DFT results

r²SCAN gives CdSb-type ZnSb a 1D u_rms(Zn) at 298 K of 0.124 Å and a 1D u_rms(Sb) at 298 K of 0.098 Å.

r²SCAN gives monoclinic CuCrZrS4 in Cm, #8 a 1D u_rms(Cu) at 298 K of 0.124 Å, a 1D u_rms(Cr) at 298 K of 0.082 Å, a 1D u_rms(Zr) at 298 K of 0.098 Å and a 1D u_rms(S) at 298 K of 0.088 Å.

r²SCAN gives Cu6MgO8 in Fm-3m a 1D u_rms(Cu) at 298 K of 0.075 Å, a 1D u_rms(Mg) at 298 K of 0.083 Å and a 1D u_rms(O) at 298 K of 0.083 Å.

r2SCAN+U gives monoclinic Mg2NiTa2O8 in C2/c, #15 a 1D u_rms(Mg) at 298 K of 0.075 Å, a 1D u_rms(Ni) at 298 K of 0.069 Å, a 1D u_rms(Ta) at 298 K of 0.059 Å and a 1D u_rms(O) at 298 K of 0.075 Å.

r2SCAN+rVV10 gives orthorhombic BiAuO3 in Pnma, #62 a 1D u_rms(Bi) at 298 K of 0.085 Å, a 1D u_rms(Au) at 298 K of 0.078 Å and a 1D u_rms(O) at 298 K of 0.096 Å.

r²SCAN predicts that chalcopyrite AgAlS2 in I-42d, #122 has a 1D u_rms(Ag) at 298 K of 0.165 Å, a 1D u_rms(Al) at 298 K of 0.101 Å and a 1D u_rms(S) at 298 K of 0.111 Å.

r²SCAN gives LBO (LiB3O5) in Pna21 a 1D u_rms(Li) at 298 K of 0.124 Å, a 1D u_rms(B) at 298 K of 0.078 Å and a 1D u_rms(O) at 298 K of 0.087 Å.

r2SCAN+U gives orthorhombic Y2CrSbO7 in Imma, #74 a 1D u_rms(Y) at 298 K of 0.075 Å, a 1D u_rms(Cr) at 298 K of 0.054 Å, a 1D u_rms(Sb) at 298 K of 0.048 Å and a 1D u_rms(O) at 298 K of 0.071 Å.

r2SCAN+U gives monoclinic Mn2P2O7 in P2_1/c, #14 a 1D u_rms(Mn) at 298 K of 0.087 Å, a 1D u_rms(P) at 298 K of 0.071 Å and a 1D u_rms(O) at 298 K of 0.107 Å.

r²SCAN gives AuRhO2 in P63/mmc a 1D u_rms(Au) at 298 K of 0.078 Å, a 1D u_rms(Rh) at 298 K of 0.055 Å and a 1D u_rms(O) at 298 K of 0.069 Å.

r2SCAN+U predicts that monoclinic Fe5O8 in C2/m, #12 has a 1D u_rms(Fe) at 298 K of 0.074 Å and a 1D u_rms(O) at 298 K of 0.081 Å.

r2SCAN+rVV10 predicts that tetragonal CuAlBr4 in P-42c, #112 has a 1D u_rms(Cu) at 298 K of 0.182 Å, a 1D u_rms(Al) at 298 K of 0.139 Å and a 1D u_rms(Br) at 298 K of 0.161 Å.

r²SCAN gives LiAlGe in F-43m a 1D u_rms(Li) at 298 K of 0.120 Å, a 1D u_rms(Al) at 298 K of 0.084 Å and a 1D u_rms(Ge) at 298 K of 0.079 Å.

r²SCAN gives cubic KSbO3 in Fd-3m, #227 a 1D u_rms(K) at 298 K of 0.169 Å, a 1D u_rms(Sb) at 298 K of 0.051 Å and a 1D u_rms(O) at 298 K of 0.078 Å.

r2SCAN+rVV10 predicts that monoclinic Ga2Te5 in C2/m, #12 has a 1D u_rms(Ga) at 298 K of 0.129 Å and a 1D u_rms(Te) at 298 K of 0.129 Å.

r²SCAN gives CsCl-type MgPd in Pm-3m a 1D u_rms(Mg) at 298 K of 0.091 Å and a 1D u_rms(Pd) at 298 K of 0.091 Å.